First-principles data

r²SCAN+rVV10 run on Pt(111)/TiAl₃(112) junction finished: work of interfacial separation = 5.42 J/m^2, closest atomic contact across the interface = 2.53 Å, contact potential difference Φ(film) − Φ(substrate) = 1.59 eV
r²SCAN+rVV10 run on CaO₂H₂(0001)/PbZrO₃(011) junction finished: work of interfacial separation = 0.659 J/m^2, closest atomic contact across the interface = 1.76 Å, dipole potential step across the interface = -2.27 eV
r²SCAN+rVV10 run on Fm-3m Co2FeAl(100) on P4/nmm PrOCl(001) (remark: this method failed a lab check: work of separation) finished: work of interfacial separation = 0.634 J/m^2
r²SCAN+rVV10 run on BaF₂(110)/ScAlO₃(001) junction finished: work of interfacial separation = 0.886 J/m^2, closest atomic contact across the interface = 1.98 Å, dipole potential step across the interface = -2.88 eV
r²SCAN+rVV10 run on Nb(110) on top of S-terminated Ti₂SC(0001) (211 MAX type) finished: work of separation (WoS) = 3.40 J/m^2, min(W_sep, 2γ_metal) = 3.40 J/m^2, Young–Dupré contact angle = 68.2 °, interface spacing = 1.99 Å
r²SCAN+rVV10 run on ScAl₃(110)/NbTe₄(100) junction finished: work of interfacial separation = 1.31 J/m^2, closest atomic contact across the interface = 2.57 Å, contact potential difference Φ(film) − Φ(substrate) = -1.39 eV
r²SCAN+rVV10 run on LiBr(100)/cubic LaAlO₃(100) junction finished: work of interfacial separation = 0.949 J/m^2, closest atomic contact across the interface = 2.01 Å, dipole potential step across the interface = 0.612 eV
r²SCAN+rVV10 run on MgI₂(0001)/GaGeTe(0001) junction finished: work of interfacial separation = 0.219 J/m^2, closest atomic contact across the interface = 4.21 Å, dipole potential step across the interface = -0.213 eV
r²SCAN+rVV10 run on I4/mmm SnF4(001) on Pm-3m CsPbBr3(100) finished: work of interfacial separation = 0.249 J/m^2, closest atomic contact across the interface = 3.27 Å, dipole potential step across the interface = 1.99 eV
r²SCAN+rVV10 run on rhombohedral BaTiO₃(112̄0)/SiGe(110) junction finished: work of interfacial separation = 1.78 J/m^2, closest atomic contact across the interface = 1.70 Å, dipole potential step across the interface = -1.40 eV
r²SCAN+rVV10 run on P63/mmc Ti3AlC2(0001) on Pna21 MgGeN2(120) (remark: this method failed a lab check: work of separation) finished: work of interfacial separation = 3.68 J/m^2
r²SCAN+rVV10 run on Fm-3m NaI(110) on F-43m TmNiSb(110), fit 2 finished: work of interfacial separation = 1.17 J/m^2, closest atomic contact across the interface = 2.78 Å, dipole potential step across the interface = -1.08 eV
r²SCAN+rVV10 run on Fddd TiGe2(001) on R3m GeTe(11-20) (remark: this method failed a lab check: work of separation) finished: work of interfacial separation = 1.20 J/m^2
r²SCAN+rVV10 run on In(001)/BaZrO₃(100) junction (remark: this method failed a lab check: work of separation) finished: work of interfacial separation = 0.651 J/m^2
r²SCAN+rVV10 run on Im-3m W(110) on Pnma NiGe(001) finished: work of interfacial separation = 3.79 J/m^2, closest atomic contact across the interface = 2.49 Å, contact potential difference Φ(film) − Φ(substrate) = 0.313 eV
r²SCAN+rVV10 run on Li₂Te(111)/Ga₂Se₃(010) junction finished: work of interfacial separation = 0.456 J/m^2, closest atomic contact across the interface = 2.50 Å, dipole potential step across the interface = -1.30 eV